the aqueous oxidation of the Ge-H bond of GeH3-H by peracetic acid with HF (+3 explicit H2O, [preassociated etchant] = 1 M, one-step oxidation) was studied in ωB97M-V/SMD//B3LYP-D4 (remark: this method missed its lab check; probably too high, as this functional overestimates saddles with a long O-O bond), where its electronic energy of the transition state relative to the separated reactants (Ge-O forms, H-O forms, Ge-H breaks, O-O breaks and H transfer) equals 102.3 kJ/mol.
An O atom (bonded to 3 In and 1 Ga; 2.79 Å from the defect) at an O vacancy with one H 2.8 Å away (charge -1; as H on metal; the missing O was bonded to 2 In and 2 Ga; the metals nearest to the vacant site are In at 1.8 Å, Ga at 1.9 Å, In at 2.2 Å, Ga at 2.5 Å and Ga at 3.6 Å) in amorphous In-Ga mixed oxide with a molar In-to-Ga ratio of 2:1 was studied in r²SCAN (remark: not checked against measurements; a learned potential made the glass; metals trap two of the electrons, and in HSE06 such forms are almost never as stable as charge +1; includes a lasting rearrangement of the glass; without the cell's charged background, about 0.2 eV higher per unit of positive charge; with the core hole its sign may differ), where its initial-state O 1s core-level binding energy shift relative to the O average in the defect-free film equals 0.18 eV and its O 1s BE shift (initial state only, same atom, defective minus pristine) equals 0.11 eV.
O migration by the interstitial mechanism in WN (Pm-3m) (at rest O takes a site of N and pushes that atom out) was studied in r2SCAN + harmonic transition-state theory (remark: not checked against measurements; the lowest interstitial has a host atom off its site, which may take a high barrier to reach; in the undisturbed crystal it would dissolve less, bind to vacancies much more strongly and perhaps move faster; the barrier for three-dimensional diffusion is at rougher settings; one hop wasn't confirmed by a DFT saddle, so a barrier may be higher; a lower path may have been missed; reaching this path from the most stable site may cost more), where its common logarithm of the diffusion constant in m² s⁻¹ at 100 °C equals -86.2, its common logarithm of the diffusion constant in m² s⁻¹ at 400 °C equals -50.8, its common logarithm of the diffusion constant in m² s⁻¹ at 800 °C equals -34.4, its Arrhenius activation energy Ea of diffusion at 400 °C equals 5.87 eV and its log10 D0 (D0 in m²/s, T = 400 °C) equals -6.8.
An ordered monolayer of the thiol C10H5F17S (R-SH → RS* + ½ H2, R = 1H,1H,2H,2H-perfluorodecyl) on bare Cu(110) (2.79 molecules per nm², 1 per cell) was studied in r2SCAN+rVV10 on rev-vdW-DF2 geometries (remark: not checked against measurements; without the metal adatoms that real thiolates bind; a thicker slab binds a little more weakly), where its average reaction energy per adsorbate (uncoated surface and gas as reference, negative = favourable) equals -2.65 eV.
Within B3LYP-D4/C-PCM with no outer waters, the dication [Mn(C2H8N2)2(H2O)2]²⁺ in water (octahedral, sextet, ligand bound by 4 amine N; ligand, in any protonation state: ethylenediamine) is found to have a bond length r(O-H) at the H bearing the most positive charge of 0.971 Å, a zero-point energy of 722.9 kJ mol⁻¹ and a Mn coordination number of 6.
Within r2SCAN-D4//ωB97X-D3(BJ), the gas-phase dissociative ionization e⁻ + ZrCl3(SMe) → ZrCl3 + SMe⁺ (rearranged) + 2 e⁻ (remark: not checked against measurements) is found to have a 0 K thermochemical threshold energy of 11.53 eV.
a 6-atom Zn cluster on the β-Si3N4(10-10) surface with NH2 and NH groups at 4.5 and 4.5 per nm², respectively (most stable three-dimensional or standing geometry) was studied in r2SCAN+rVV10 (remark: a lower structure may have been missed), where its shortest Zn-Zn distance in the cluster equals 2.51 Å, its nearest-neighbour distance to surface N equals 2.12 Å, its cluster net charge from Bader analysis equals -0.02 e, its net spin magnetisation of the cluster by Hirshfeld partitioning equals 0.0 μB and its binding energy of the cluster to the surface, relative to the free cluster in the same frozen geometry (positive if bound) equals 2.06 eV.
Within r2SCAN with half a core hole, an O atom (neighbours Ga at 1.85 Å (which has 4 O), Ga at 1.87 Å (4 O), In at 2.28 Å (6 O); 2.49 Å from the defect) at an O vacancy (charge 0; the missing O was bonded to 2 Ga and 1 Zn; nearest metals Ga at 1.6 Å, Zn at 1.7 Å, Ga at 2.2 Å, Ga at 2.6 Å and In at 3.3 Å) in amorphous In-Ga-Zn oxide (In:Ga:Zn = 1:4:1) (1 eV broadening, energy scale calibrated to ZnO's measured peak) (remark: not checked against measurements; a learned potential made the glass) is found to have an oxygen K-edge photoabsorption cross section at peak 1 of 4 of 1.34 Mb, a cross section at the 2nd of 4 maxima in the O K-edge NEXAFS of 0.85 Mb, a σ_peak (O K-edge XAS, peak 3 of 4) of 0.75 Mb and a photoabsorption cross-section σ at O K-edge peak 4 of 4 of 0.63 Mb.